Calculated properties

## reduced-density amorphous InGaZnO₄ (ρ = 5.24 g cm⁻³), In atom (bonded to 6 O; 3.42 Å from the defect) at interstitial H (charge -1; as H on metal; nearest metals Ga at 1.6 Å, In at 2.7 Å, Ga at 2.7 Å, Ga at 2.9 Å and Zn at 2.9 Å)
r2SCAN results
remark: not checked against measurements; a learned potential made the glass; usually not the lowest form at this charge; without the cell's charged background, about 0.2 eV higher per unit of positive charge; with the core hole its sign may differ
initial-state ΔBE(In 1s) vs. the In mean in the defect-free film: 0.00 eV
defect-induced initial-state shift in the In 1s binding energy of the same atom: -0.08 eV